InHg2AgTe4 in I-42m, holes | r2SCAN + spin-orbit coupling (remark: The undoped crystal's own electrons and holes change the coefficient by 10 μV/K or more up to 10¹⁹ per cm³ at 300 K, up to 10¹⁹ at 600 K and up to 10²⁰ at 900 K, and the second set's often at heavier doping and lower temperature too. Those values, of which some even have their sign reversed, hang on the gap, and on giving electrons and holes the same relaxation time. r2SCAN usually makes a gap too narrow. HSE06 gives these bands a gap of 0.25 eV) | highest power factor over relaxation time (with a coefficient of at least 100 microvolt per K, 600 K): 14 ×10¹⁰ W/(m K² s) | highest power factor over relaxation time (with a coefficient of at least 100 microvolt per K, 900 K): 29 ×10¹⁰ W/(m K² s)
Li6WN4 (lithium nitridotungstate) in P42/nmc | r²SCAN | strongest infrared line: 748 cm-1 | strongest infrared line's intensity: 2461 km/mol | total infrared intensity: 7866 km/mol | highest polar longitudinal frequency: 897 cm-1
La2Si3O9 in P63/m, conduction electrons | r2SCAN + spin-orbit coupling | Seebeck coefficient at 600 K (doping 1e+18 per cm³): -732 μV/K | Seebeck coefficient at 600 K (doping 1e+19 per cm³): -534 μV/K | Seebeck coefficient at 600 K (doping 1e+20 per cm³): -337 μV/K | Seebeck coefficient at 600 K (doping 1e+21 per cm³): -147 μV/K
BaHfS3 in Pnma, at 300 K | r²SCAN | lattice thermal conductivity within one 100 nm grain (a): 1.5 W/(m K) | lattice thermal conductivity within one 100 nm grain (b): 1.5 W/(m K) | lattice thermal conductivity within one 100 nm grain (c): 1.4 W/(m K)
AgP15 in P-1 | r2SCAN + spin-orbit coupling (remark: The undoped crystal's own electrons and holes change the coefficient by 10 μV/K or more up to 10¹⁸ per cm³ at 900 K, and the second set's often at heavier doping and lower temperature too. Those values hang on the gap, and on giving electrons and holes the same relaxation time. r2SCAN usually makes a gap too narrow. HSE06 gives these bands a gap of 1.64 eV) | undoped conductivity over relaxation time (best conducting, 600 K): 0.00013 ×10¹⁸ per Ω m s | undoped conductivity over relaxation time (best conducting, 900 K): 0.010 ×10¹⁸ per Ω m s | undoped conductivity over relaxation time (second, 600 K): 8.4e-05 ×10¹⁸ per Ω m s | undoped conductivity over relaxation time (second, 900 K): 0.0067 ×10¹⁸ per Ω m s | undoped conductivity over relaxation time (third, 600 K): 5.5e-05 ×10¹⁸ per Ω m s | undoped conductivity over relaxation time (third, 900 K): 0.0037 ×10¹⁸ per Ω m s
RhO(OH) (rhodium oxyhydroxide) in Pmn21, at 600 K | r²SCAN | cubic forces at classical thermal displacements percent of harmonic: 20 | four phonon percent of heat carrying phonons scattering: 14 | tunnelling percent of conductivity: 1
Sr3Ta2O8 in C2/c, holes | HSE06 + spin-orbit coupling (remark: The holes are so heavy that they may hop rather than move in bands, which the calculation assumes) | Seebeck coefficient at 300 K (doping 1e+18 per cm³): 750 μV/K | Seebeck coefficient at 300 K (doping 1e+19 per cm³): 552 μV/K | Seebeck coefficient at 300 K (doping 1e+20 per cm³): 353 μV/K | Seebeck coefficient at 300 K (doping 1e+21 per cm³): 149 μV/K
P2TeSe6 in R3, electrons | HSE06 + spin-orbit coupling | Seebeck coefficient at 900 K (doping 1e+18 per cm³): -734 μV/K | Seebeck coefficient at 900 K (doping 1e+19 per cm³): -538 μV/K | Seebeck coefficient at 900 K (doping 1e+20 per cm³): -341 μV/K | Seebeck coefficient at 900 K (doping 1e+21 per cm³): -152 μV/K